Simulation summary

GGA-PBEsol predicts that Ti3MoCuNi (I4/mmm) (remark: doubtful: the cell and its end members may not have kept one structure) has a mixing enthalpy with respect to P4/mmm Ti3MoCu2 and P4/mmm Ti3MoNi2 of 2.837 meV atom⁻¹.
r2SCAN+rVV10 gives Ti6Mo2CuNi3 (No. 107) (remark: doubtful: the cell and its end members may not have kept one structure) a mixing enthalpy with respect to P4/mmm Ti3MoCu2 and P4/mmm Ti3MoNi2 of 2.893 meV atom⁻¹.